Simulation summary

the monoclinic NaO2Cl(110) surface (space group C2/c) (12.9 Å slab) was studied in HSE, where its electron affinity equals 1.34 eV.

Within r²SCAN, the (001) surface of FeNb2O6 (space group C2/m) (11.9 Å film) is found to have an electron affinity of 2.84 eV.

Within r²SCAN+D4, the rhombohedral Ca2LuSbO6(11-20) surface (space group R-3) (11.4 Å slab) is found to have an electron affinity of 2.97 eV.

the orthorhombic SnO(010) surface (space group P212121) (10.9 Å slab) was studied in r²SCAN, where its electron affinity equals 3.65 eV. Experimentally, SnO (P4/nmm) has an electron affinity of 3.8 eV (printed film about 4 nm thick, UPS).

the trigonal RbPtO6I(11-20) surface (space group P312) (10.4 Å slab) was studied in TM, where its electron affinity equals 4.94 eV.

A neutral Cu vacancy in a sheet of CuF3 (32-atom cell) was studied in GGA-PBEsol, where its electron affinity equals 8.92 eV.

Within HISS, the (110) surface of NaFeGe2O6 (space group C2/c) (13.1 Å film) (remark: not the ground state) is found to have an electron affinity of 4.05 eV.

Within rev-vdW-DF2, a two-dimensional crystal of trigonal GaTeSiAs (space group P3m1) (layer count 3) (remark: doubtful) is found to have an electron affinity of 4.83 eV.

The (110) surface of Ba4P2O (space group Cmce) (6.5 Å film) was studied in HSE, where its electron affinity equals 1.48 eV.

Within DFT-LDA, the trigonal InAlBP3(11-20) surface (space group P3m1) (3.7 Å slab) is found to have an electron affinity of 4.28 eV.

the tetragonal Lu2MoO6(101) surface (space group I-42m) (7.7 Å slab) was studied in HISS, where its electron affinity equals 2.55 eV.

A two-dimensional crystal of monoclinic AsP5 (space group Cm) (layer count 3) was studied in r²SCAN+D3(BJ) (remark: doubtful), where its electron affinity equals 4.48 eV.

Within r²SCAN, the monoclinic K2SnBr4(110) surface (space group C2/m) (8.1 Å slab) is found to have an electron affinity of 2.68 eV.

the orthorhombic Rb2AgNbS4(100) surface (space group Fddd) (5.8 Å slab) was studied in HSE, where its electron affinity equals 3.22 eV.

The (010) surface of Ag2SnSe2Te (space group Cmc21) (11.3 Å film) was studied in r²SCAN, where its electron affinity equals 4.56 eV.

Within r²SCAN, the trigonal CsYCdBr6(11-20) surface (space group P312) (10.7 Å slab) is found to have an electron affinity of 3.34 eV.

the trigonal InGeO3(10-10) surface (space group P-31m) (9.2 Å slab) was studied in HSE, where its electron affinity equals 3.75 eV.

Within HSE, a two-dimensional crystal of Hf2ZrS4Se2 (remark: doubtful) is found to have an electron affinity of 4.84 eV.

the cubic Ba2FeBiO6(110) surface (space group Fm-3m) (8.7 Å slab) was studied in HSE (remark: not the ground state), where its electron affinity equals 3.96 eV.

Within rev-vdW-DF2, a sheet of BiSbS2I2 (space group Pmn21) (1 layer) is found to have an electron affinity of 4.17 eV.

Within r²SCAN+D4, the (110) surface of CdSiP2 (space group I-42d) (10.0 Å film) is found to have an electron affinity of 4.37 eV.

Bromine replacing iodine (BrI) in a sheet of ThNI (25% Br doping) was studied in PBEsol+D3(BJ)+SOC, where its electron affinity equals 3.26 eV.

the tetragonal CaYSe2F(100) surface (space group P4/nmm) (5.9 Å slab) was studied in GGA-PBEsol (remark: doubtful: the cell's symmetry or starting geometry may have kept it from a lower structure), where its electron affinity equals 4.75 eV.

the orthorhombic Cd3Hg2S5(010) surface (space group Imm2) (10.3 Å slab) was studied in GGA-PBEsol, where its electron affinity equals 4.65 eV.